Computed values

compound	theory	remark	result
BaTi0.75Ge0.25O3–BiGaO3 heterointerface, strained to BaTi0.75Ge0.25O3 (001)	a dielectric-dependent hybrid+SOC	this method failed a lab check: barrier for electrons	conduction band discontinuity ΔEc (positive if higher in the second layer) 0.703 eV
GaSb–In0.4375Ga0.5625As0.4375Sb0.5625 heterointerface, strained to GaSb (001)	HSE06+SOC	-	conduction band discontinuity ΔEc (positive if higher in the second layer) -0.486 eV; valence band discontinuity ΔEv (positive if higher in the first layer) 0.181 eV; calculated Eg(first layer) 0.589 eV; calculated Eg(second layer) 0.284 eV
ZnSe–Zn0.6875Mg0.3125S0.4375Te0.5625 heterointerface, strained to ZnSe (001)	HSE06+SOC	-	conduction band discontinuity ΔEc (positive if higher in the second layer) 0.422 eV; valence band discontinuity ΔEv (positive if higher in the first layer) -0.679 eV; calculated Eg(first layer) 2.323 eV; calculated Eg(second layer) 2.067 eV
InAs0.875P0.125/In0.25Ga0.75As on InP(001)	HSE06+SOC	-	conduction band discontinuity ΔEc (positive if higher in the second layer) 0.170 eV; valence band discontinuity ΔEv (positive if higher in the first layer) -0.009 eV; calculated Eg(first layer) 0.447 eV; calculated Eg(second layer) 0.609 eV
β-Al1.25In0.25Ga0.5O3–β-Al0.5Ga1.5O3 heterointerface, strained to β-Ga2O3 (−201)	a dielectric-dependent hybrid+SOC	-	conduction band discontinuity ΔEc (positive if higher in the second layer) -0.443 eV; calculated Eg(first layer) 5.958 eV; calculated Eg(second layer) 5.409 eV
GaAs0.9375P0.0625–Al0.5625Ga0.4375As heterointerface, strained to GaAs (001)	HSE06+SOC	-	conduction band discontinuity ΔEc (positive if higher in the second layer) 0.296 eV; valence band discontinuity ΔEv (positive if higher in the first layer) 0.306 eV; calculated Eg(first layer) 1.354 eV; calculated Eg(second layer) 1.956 eV
NaTa0.75Nb0.25O3–BiGa0.5Sc0.5O3 heterointerface, strained to NaTa0.75Nb0.25O3 (001)	a dielectric-dependent hybrid+SOC	this method failed a lab check: barrier for electrons	conduction band discontinuity ΔEc (positive if higher in the second layer) 0.382 eV
In0.75Ga0.25As0.375P0.625–In0.625Ga0.375As0.5P0.5 heterointerface, strained to GaAs (001)	HSE06+SOC	-	conduction band discontinuity ΔEc (positive if higher in the second layer) 0.034 eV; valence band discontinuity ΔEv (positive if higher in the first layer) -0.019 eV; calculated Eg(first layer) 1.136 eV; calculated Eg(second layer) 1.150 eV
CdTe/Hg0.5Cd0.375Mg0.125Te on CdTe(110)	HSE06+SOC	-	conduction band discontinuity ΔEc (positive if higher in the second layer) -0.477 eV; valence band discontinuity ΔEv (positive if higher in the first layer) -0.167 eV; calculated Eg(first layer) 1.266 eV; calculated Eg(second layer) 0.623 eV
YScO3/CaHfO3 on CaHfO3(001)	a dielectric-dependent hybrid+SOC	this method failed a lab check: barrier for electrons	conduction band discontinuity ΔEc (positive if higher in the second layer) -0.405 eV
In0.1875Al0.8125As0.9375P0.0625–AlAs heterointerface, strained to GaAs (001)	HSE06+SOC	-	conduction band discontinuity ΔEc (positive if higher in the second layer) -0.046 eV; valence band discontinuity ΔEv (positive if higher in the first layer) 0.143 eV; calculated Eg(first layer) 1.875 eV; calculated Eg(second layer) 1.971 eV
Al0.6875Ga0.3125As/Al0.25Ga0.75As on GaAs(110)	HSE06+SOC	-	conduction band discontinuity ΔEc (positive if higher in the second layer) -0.076 eV; valence band discontinuity ΔEv (positive if higher in the first layer) -0.249 eV; calculated Eg(first layer) 1.950 eV; calculated Eg(second layer) 1.624 eV
β-AlGaO3/β-Al0.5In0.25Ga1.25O3 on β-AlGaO3(010)	a dielectric-dependent hybrid+SOC	-	conduction band discontinuity ΔEc (positive if higher in the second layer) -0.971 eV; calculated Eg(first layer) 6.405 eV; calculated Eg(second layer) 5.250 eV
KNbO3–AgTaO3 heterointerface, strained to KNbO3 (001)	a dielectric-dependent hybrid+SOC	this method failed a lab check: barrier for electrons	conduction band discontinuity ΔEc (positive if higher in the second layer) 0.818 eV
AlAs0.4375P0.5625–AlAs heterointerface, strained to GaAs (110)	HSE06+SOC	-	conduction band discontinuity ΔEc (positive if higher in the second layer) 0.175 eV; valence band discontinuity ΔEv (positive if higher in the first layer) -0.195 eV; calculated Eg(first layer) 1.989 eV; calculated Eg(second layer) 1.969 eV
Sr0.5Ca0.5HfO3–KNbO3 heterointerface, strained to Sr0.5Ca0.5HfO3 (001)	a dielectric-dependent hybrid+SOC	this method failed a lab check: barrier for electrons	conduction band discontinuity ΔEc (positive if higher in the second layer) -3.056 eV